DFT results

Q: What does PBE+D3(BJ) give for NbSnS4 [P2/m, #10]?
A: The lowest zone-center optical phonon frequency (negative if imaginary) is 13.38 cm-1.